Calculated properties

Hf2ZrPt3Al3 (space group Amm2, No. 38) by DFT-PBEsol (remark: doubtful: the cell and its end members may not have kept one structure) => ΔE_mix vs. P-62m HfPtAl and P-62m ZrPtAl -0.264 meV per atom
(100) HfRhPtIn surface (space group I-4m2, No. 119), 8.4-Å-thick slab by HSEsol+SOC => calculated energy gap 0.00 eV
(100) LaRhGeO surface (space group P4/nmm, No. 129), 6.2-Å-thick slab by WC => electronic DOS in a window of about ±0.2 eV centered on the Fermi energy 0.402 states/eV per atom
MgAg2TiS4 (space group I-4, No. 82) by DFT-HSE06 => unit-cell parameter a 5.770 Å, cell length c 11.02 Å
Ti2CoPd (space group Cmmm, No. 65) by DFT-r2SCAN => unit-cell parameter a 3.968 Å, b-axis lattice constant 3.973 Å, cell length c 7.139 Å, density 7.704 g/cm^3, average nearest-neighbor distance 2.614 Å, mean separation ⟨d⟩ between cobalt and its 12 closest neighbors 2.641 Å
Ti2Fe3Pt4 (space group C2/m, No. 12) by DFT-r2SCAN => calculated energy gap 0.00 eV
(11-20) HgGaSbTe surface (space group R3m, No. 160), 6.6-Å-thick slab by MS0 (remark: doubtful: it includes the strain energy of another functional's geometry) => specific surface energy 0.34 J/m^2
IrCu3 (space group P6_3/mmc, No. 194), neutral interstitial C atom, 24-atom supercell, Cu-rich conditions by MACE-MPA-0 (machine-learned potential) => defect formation energy 0.79 eV
(110) NiCuTe surface (space group F-43m, No. 216), 4.1-Å-thick slab by DFT (LDA) => work function Φ 4.87 eV
ZrNbSe2Te2 (space group P2/m, No. 10), neutral Te vacancy, 24-atom host supercell by optB88-vdW => electronic DOS in a window of about ±0.4 eV centered on the Fermi energy 0.557 states/eV per atom
Y2ScAg (space group P4/mmm, No. 123) by DFT-HSE06 (remark: doubtful: it includes the strain energy of another functional's geometry) => heat of formation -0.10 eV per atom
CaLaPdCu (space group Pm) by DFT-HSE06 => volume per atom 25.2 A^3/atom
CaFe2Si2 (space group I4/mmm), (101) surface, 10.8 Å film by HSE12s => net spin moment 1.11 μ_B/atom
TeSO4 (space group Cc, No. 9), neutral interstitial Li atom, 24-atom host supercell by DFT-HSE06 => maximum host-atom displacement Δr_max 0.617 Å
ScAgP2Se6 (space group P-31c, No. 163), nanosheet, 1L by HISS => electron affinity (EA) 3.63 eV
ordered Cs2SnBr0.5Cl1.5I2 (space group C2/m, No. 12) by DFT-r2SCAN => heat of formation -1.61 eV per atom